First-principles data

Q: What does r2SCAN+rVV10 give for a 5-atom magnesium nucleus on the surface of monolayer MoSe₂ (unreacted adsorbed state) (remark: this method missed its lab check)?
A: The ΔE(upright or heaped − flat-lying) is 0.40 eV.

Q: What does rev-vdW-DF2//r2SCAN+rVV10 give for the reaction O-Si(SiCl3)Cl2* + H2O → O-Si(SiCl3)Cl(OH)* + HCl (co-reactant's ligand exchange; following O-H* + Si2Cl6 → O-Si(SiCl3)Cl2* + HCl; the grafted Si is bonded to one O and two OH of the surface; SiCl3 = trichlorosilyl) on hydroxylated α-Al₂O₃(0001) (15.3 bridging OH nm⁻²) (calculated in a cell of 1.37 square nanometers) (remark: r2SCAN+rVV10 missed its lab check on barriers; the saddle may be that of another motion)?
A: The activation energy Ea measured from the adsorbed state is 0.49 eV, the energy of the transition state with respect to the infinitely separated reactants is -0.25 eV, the reverse reaction barrier, measured from an intermediate is 0.51 eV and the overall barrier Eb (biggest climb from any state to a downstream state, up to and including desorption) is 0.72 eV.

Task: estimate the PBEsol ΔSCF on r2SCAN+rVV10 geometries result for a surface F atom (bonded to Al; level with the adsorbate-free surface's top heavy atom; one of 3 alike) beside intact adsorbed MeOH on AlN(0001) with 0.75 F per top-layer Al atom (1.00 nm⁻² coverage) (remark: its lab check passed, but had no case like this; the slab has an unscreened polarization field; the slab's own field lowers the top's lines by roughly 0.55 eV against the substrate's; a bond of the surface opens).
Answer: F 1s binding energy (referenced to the vacuum level of the adsorbate-free surface, calibrated to one measured line) 690.55 eV

Task: estimate the LAK on r2SCAN geometries result for an O atom (bonded to 1 Ga and 2 Zn; 3.71 Å from the defect) at interstitial H (charge +1; as a hydroxyl; nearest metals Ga at 2.5 Å, In at 2.7 Å, Ga at 2.9 Å, In at 3.1 Å and Zn at 3.1 Å) in amorphous InGaZnO₄ generated with a cooling rate of 3 K/ps (remark: such values missed their lab check; a learned potential made the glass).
Answer: ¹⁷O quadrupolar coupling constant C_Q 3.08 MHz

Q: What does r2SCAN ΔSCF on r2SCAN+rVV10 geometries give for a C atom (bonded to H and 2 C, and to 2 Mo of the surface; C-C 1.48 to 1.52 Å, C-surface Mo 2.24 to 2.61 Å) of intact adsorbed CoCp2 on bare Mo(110) (coverage 0.89 per nm²) (remark: not checked against measurements; partly dissociated, with a bond stretched by over 18%)?
A: The C 1s BE shift from C with 4 bonded H neighbors in CH₄ vapor (WF of the adsorbate-free surface added) is -2.16 eV, the C 1s binding-energy shift excluding final-state relaxation, with the pre-adsorption surface work function added (reference: C bonded to 4 H in gas-phase CH₄) is 2.19 eV and the final-state (FS) term of the C 1s CLS (ref. C bound to 4 H in CH₄ gas, adsorbate-free surface WF added) is -4.35 eV.

Task: estimate the rev-vdW-DF2 result for an atomic H adsorbate on the Si termination of CoSi₂(111) after preadsorption of N to an areal density of 5.4 atoms/nm² (1.12 nm² of surface per periodic cell) (remark: the surface itself rearranges; the layer rearranges into a lower form than its reference; may include a further rebuilding of the surface; the layer is metastable).
Answer: net Bader charge of the adsorbate -0.38 e, change in work function due to adsorption -0.05 eV and ω_max of the adsorbate (harmonic) 1529 cm^-1

Task: estimate the HISS result for an O vacancy with added 2 H near the interface of monoclinic HfO2(001) on amorphous SiO2 (2.0 Å into the amorphous SiO2 from interface 1) (remark: one site in one model; shallow levels aren't counted; the passivant doesn't stay bonded at the defect).
Answer: most stable charge state for EF at the valence band maximum of monoclinic HfO₂ 4 e and lowest-energy charge state with EF at the CBM of monoclinic HfO₂ 0.00 e

Q: What does PBEsol ΔSCF on r2SCAN+rVV10 geometries give for an O atom (bonded to C, and to Ti of the surface) of intact adsorbed MeCHO on hydroxyl-covered anatase TiO₂(001) with a terminal OH density of 4.7 × 10¹⁴ cm⁻² (0.78 nm⁻² coverage) (remark: not checked against measurements; the real surface's full reconstruction is left out; at best metastable, as a reacted form is lower; less sure, as electrons probably drifted into a level that the hole pulls down)?
A: The core-level O 1s binding-energy shift (relative to O bonded to C in gaseous MeCHO) is -0.22 eV.

Task: estimate the rev-vdW-DF2 result for the reaction TiCl4* → TiCl3* + Cl* on Al-terminated γ-TiAl(110) precovered with 8.8 H per nm² (1.37 nm² of surface per periodic cell).
Answer: dTS(Ti-Cl), breaking bond 3.44 Å, TS imaginary mode frequency with a frozen slab (absolute value) 59 cm^-1, net QTAIM charge on the adsorbate in the transition state -1.87 e and ΔZPE‡ (forward) -0.02 eV

Task: estimate the DFT-PBEsol result for the band of the wag of NH2 bonded to Si (mixed with the motion of the slab's own bonds; 6 modes per cell) on β-Si₃N₄(10-10) with surface densities of 4.5 nm⁻² for NH₂ and 4.5 nm⁻² for NH (cell covering 1.3 square nanometres) (remark: not checked against measurements; less sure, as it couples to atoms that were held).
Answer: IIR per cell (E ⊥ surface) 190 km/mol

Task: estimate the RPBE result for a single Pd adatom at a B step (with a triangular microfacet) of Au(111) (remark: the same calculation in r2SCAN+rVV10 missed its lab check on barriers).
Answer: upper-terrace diffusion barrier (hopping) 0.067 eV, energy barrier for hops parallel to the step, at its lower edge 0.338 eV, step-descent barrier by hopping, from the upper step edge 0.511 eV, Schwoebel barrier for hopping over the step edge (descent saddle less terrace saddle) 0.306 eV, step-down diffusion barrier via atomic exchange, relative to the upper-edge site 0.262 eV and Ehrlich-Schwoebel (ES) barrier, exchange mechanism, as descent saddle minus terrace saddle 0.057 eV

Task: estimate the DFT-PBEsol result for Ru diffusion along the Σ5(310)[001] STGB in fcc Rh (remark: the same calculation in r2SCAN missed its lab check; may depend on the cell's width; not relaxed in its magnetic state).
Answer: activation energy in the easiest direction minus the bulk value -2.87 eV and effective boundary activation energy with segregation, Qgb + E_seg, minus the bulk activation energy (lowest-Q direction) -2.96 eV

Q: What does rev-vdW-DF2 give for H₂O adsorbed on CH₂CHCH₂-precovered Ru(0001) with 2.9 CH₂CHCH₂ per nm² (1.02 nm² of surface per periodic cell) (remark: this method missed its lab check on clean surfaces; it binds differently on the clean surface)?
A: The adsorption energy difference from the bare surface (positive if weaker) is 0.16 eV.

Q: What does r2SCAN+rVV10 give for CO/Ge(110):H, with each top-layer Ge bonded to a single H (0.74 intact molecules per nm²) (remark: not checked against measurements)?
A: The energy of adsorption, negative when adsorption is favorable is -0.10 eV.

Task: estimate the LAK on r2SCAN geometries result for an O atom (bonded to 4 Zn; 3.69 Å from the defect) at an O vacancy (charge 0; the missing O was bonded to 1 Ga and 3 Zn; nearest metals Zn at 1.5 Å, Ga at 1.6 Å, Zn at 2.0 Å, Zn at 2.7 Å and Zn at 3.5 Å) in amorphous InGaZnO_x (In/Ga/Zn molar ratio 1/3/6) (remark: such values missed their lab check; a learned potential made the glass).
Answer: ¹⁷O quadrupolar coupling constant C_Q 1.96 MHz

Q: What does r2SCAN on HSE06 geometries give for a Ru dopant on a Zr site in baddeleyite (zirconia) (charge -1, spin 1/2, about C1 symmetry, nucleus: O with 1 Ru at 1.99 Å and 2 Zr at 2.02 to 2.14 Å, 1.99 Å from the atom with the most spin)?
A: The ¹⁷O NQCC is -3.23 MHz and the site spin magnetisation (Voronoi-cell integration) is 0.038 electrons.

Q: What does transition-state theory with Eckart tunneling on ωB97M-V//ωB97X-D3(BJ) give for the gas-phase ligand exchange GeH4 + SiH2I2 → GeH3I + SiH3I (remark: not checked against measurements)?
A: The high-pressure-limit log₁₀(reaction efficiency per collision) at 100 °C is -28.4, the high-pressure-limit log₁₀(reaction efficiency per collision) at 200 °C is -23.1, the high-pressure-limit log₁₀(reaction efficiency per collision) at 300 °C is -19.6 and the high-pressure-limit log₁₀(reaction efficiency per collision) at 400 °C is -17.2.

Q: What does r2SCAN on HSE06 geometries give for the complex formed by a Ca dopant on an Y site and a F dopant on an O site in cubic yttrium oxide (charge -1, spin 1/2, on the Y site with 6 O at a mean 2.28 Å, about C1 symmetry, nucleus: O with 4 Y at 2.21 to 2.30 Å, 4.55 Å from the atom with the most spin) (remark: in a test radical the isotropic part was over 25% off the all-electron value)?
A: The isotropic ¹⁷O HFCC is -17.8 MHz and the A_dip(¹⁷O) (A∥ = A_iso + 2A_dip) is -3.91 MHz.

Task: estimate the dielectric-dependent r2SCAN hybrid on r2SCAN geometries result for carbon on the arsenic sublattice at the B-core 30° Shockley partial dislocation in boron arsenide (BAs) [F-43m] (Burgers vector 1/6⟨112⟩, line along ⟨110⟩, glide plane (111), core structure: glide set, with its core atoms paired along the line, one defect per 13.5 Å of line) (remark: the same calculation in r2SCAN missed its lab check in Si; includes the potential of a charged line, which depends on the cell).
Answer: defect–dislocation binding energy for q = -1, positive for attraction 0.41 eV

Q: What does r2SCAN+rVV10 give for Zn/TaC(100) (single adatom, bare surface)?
A: The d_min(adatom–C) at the lowest-energy adsorption site is 2.30 Å, the adatom z coordinate at its ground-state site, with the clean surface's topmost atom at z = 0 is 2.11 Å, the q_Bader at the most stable adsorption site is -0.02 e and the magnitude of the adatom's Hirshfeld magnetic moment (spin only) at the lowest-energy site is 0.00 μ_B.

Q: What does RPBE//rev-vdW-DF2 give for SiH₄(ads) → SiH₃(ads) + H(ads) on NiSi₂(111) (Si termination, Si precoverage 15.6 nm⁻²) (1.15 nm² of surface per periodic cell)?
A: The ETS − E(gas-phase reactant) is 1.10 eV and the transition-state energy relative to that on the clean surface, both referenced to the gas phase is 0.05 eV.

Q: What does LAK with a full core hole on r2SCAN geometries give for an O atom (neighbours Ga at 1.85 Å (which has 4 O), Ga at 1.87 Å (4 O), Ga at 1.97 Å (5 O)) (the lower in binding energy of 2 such) in amorphous Ga-Zn oxide (Ga:Zn = 2:1) (defect-free, quenched sample 3, 1 eV broadening, energy scale calibrated to ZnO's measured peak) (remark: such values missed their lab check; a learned potential made the glass)?
A: The X-ray absorption onset E_onset at the O K edge (0.25 Mb criterion) is 532.90 eV, the E_centroid (O K-edge XAS, 528–548 eV) is 538.83 eV, the oxygen K-edge absorption peak energy (1st of 2 peaks) is 534.9 eV and the position of the 2nd of 2 oxygen K-edge absorption peaks is 536.9 eV.

Task: estimate the DFT-r2SCAN result for a Ga atom (bonded to 4 O; 3.51 Å from the defect) at interstitial H (charge +1; as a hydroxyl; nearest metals In at 2.5 Å, In at 2.6 Å, In at 2.8 Å, In at 2.9 Å and Ga at 3.1 Å) in amorphous InGaZnO_x (In/Ga/Zn molar ratio 2/3/1) (remark: such values missed their lab check; a learned potential made the glass).
Answer: C_Q(⁷¹Ga) 11.7 MHz and electric field gradient asymmetry parameter 0.53

Q: What does DFT-r2SCAN give for an O atom (bonded to 2 In and 1 Ga; 2.45 Å from the defect) (the lower in shift of 2 such) at interstitial H (charge -1; as H on metal; nearest metals Ga at 1.6 Å, In at 2.1 Å, Ga at 3.0 Å, Ga at 3.1 Å and Ga at 3.4 Å) in amorphous indium gallium oxide with an atomic In:Ga ratio of 2:1 (remark: not checked against measurements; a learned potential made the glass; usually not the lowest form at this charge; without the cell's charged background, about 0.2 eV higher per unit of positive charge; with the core hole its sign may differ)?
A: The O 1s XPS binding energy shift (initial-state approximation) referenced to the mean of all O sites in the defect-free film is -0.70 eV and the O 1s BE shift (initial state only, same atom, defective minus pristine) is -0.22 eV.

Task: estimate the optB88-vdW//rev-vdW-DF2 result for scission of surface-bound CHCHC into surface-bound CHC and CH on Ir(100) (remark: not checked against measurements).
Answer: ΔEr (each adsorbed species calculated separately) -0.67 eV

Q: What does rev-vdW-DF2//r2SCAN+rVV10 give for the removal of one surface atom as Pd(g) on initially bare Pd(111), after adsorbing 11.4 Cl per nm² (0.79 nm² cell) (remark: not checked against measurements; a rebuilt layer, which a real surface needn't reach; an upper bound; its electronic state is in doubt; r2SCAN+rVV10's magnetism here may be an artefact)?
A: The minimum removal energy over the sites sampled, any ligands coming from the surface is 4.22 eV.

Task: estimate the ωB97M-V/SMD//B3LYP-D4 result for hydrolytic cleavage of the Si-C linkage of SiF₃-CH₂F by H₃O⁺(aq) (cluster model, low-k film as deposited or plasma-treated) (associative attack at 1 molar etchant, with 3 more water molecules included explicitly) (remark: this method missed its lab check; the change with temperature is unreliable; probably too high, as the hydronium must stay beside the bond).
Answer: Gibbs energy of activation at 80 °C taken as the largest increase from the reactants or any preceding minimum 182.0 kJ/mol, log10 of the pseudo-first-order Eyring rate constant per bond in s⁻¹ at 80 °C and 1 mol/L etchant -14.0, Gibbs energy of activation at 160 °C taken as the largest increase from the reactants or any preceding minimum 199.4 kJ/mol and log10 of the pseudo-first-order Eyring rate constant per bond in s⁻¹ at 160 °C and 1 mol/L etchant -11.1

Task: estimate the DD-r2SCAN result for the complex formed by an Al dopant on a Si site and a Zr dopant on a Si site in low quartz (silica) (total magnetic moment 2 μB for q = +1 and 1 μB for q = 0, metastable configuration at q = +1) (remark: the same atoms are lower as another defect; such values missed their lab check).
Answer: Franck–Condon shift dFC in charge state +1, from the geometry of charge state 0 1.53 eV, Huang–Rhys S of the final charge state +1 after a vertical transition at the geometry of charge state 0 46, ħΩ (charge +1, +1/0 configuration coordinate) 28 meV, Franck–Condon shift dFC in charge state 0, from the geometry of charge state +1 1.60 eV, Huang–Rhys S of the final charge state 0 after a vertical transition at the geometry of charge state +1 45 and ħΩ (charge 0, +1/0 configuration coordinate) 30 meV

Q: What does TASK give for interstitial H near the interface of amorphous La2O3 on amorphous SiO2 (1.6 Å into the amorphous La2O3 from interface 2, bonded to 1 La + 1 O at charge +1, bonded to 3 La at charge -1) (remark: one site in one model; the H stays a proton, with its electrons on the stack's own atoms; the same calculation in HSE06 missed its lab check)?
A: The effective electron correlation energy, U_eff, of the defect in charge state 0 is -2.55 eV.

Task: estimate the DD-PBE0 on HSE06 geometries result for the complex formed by a P dopant on a Ge site and a Sb dopant on a Si site in zinc-blende GeSi [F-43m] (an ordered alloy, charge +1, spin 1/2, about C3v symmetry, nucleus: Ge with 3 Si at 2.38 to 2.39 Å and 1 Sb at 2.61 Å, 4.43 Å from the atom with the most spin, mean of 3 alike) (remark: the isotropic part lacks core polarization).
Answer: ⁷³Ge Fermi contact hyperfine interaction -2.00 MHz and ⁷³Ge axial hyperfine parameter b (defined by A∥ = a + 2b) -1.76 MHz

Task: estimate the HSE06 ΔSCF on r2SCAN+rVV10 geometries result for a surface O atom (bonded to 3 La, and to Si of the adsorbate; 0.6 Å above the adsorbate-free surface's top heavy atom) beside intact adsorbed SiMe2(NMe2)2 on bare hexagonal La2O3(0001) (coverage 0.83 per nm²) (remark: its lab check passed, but had no case like this; a little less sure, as it converged slowly).
Answer: O 1s binding energy (referenced to the vacuum level of the adsorbate-free surface, calibrated to one measured line) 534.44 eV

Task: estimate the DFT-HSE06 result for an Os dopant on a Ti site in tetragonal strontium titanate (charge +2, spin 1, about C1 symmetry, nucleus: O with 1 Os at 1.87 Å, 1 Ti at 2.15 Å and 2 Sr at 2.72 to 2.73 Å, 1.87 Å from the atom with the most spin, mean of 2 alike) (remark: some of the distortion may be the host's own).
Answer: isotropic ¹⁷O HFCC -3.15 MHz, A_dip(¹⁷O) (A∥ = A_iso + 2A_dip) -9.61 MHz, ¹⁷O NQCC 3.07 MHz, asymmetry parameter η 0.84, site spin magnetisation (Voronoi-cell integration) 0.098 electrons and integrated s spin density inside the atomic PAW sphere 0.001 electrons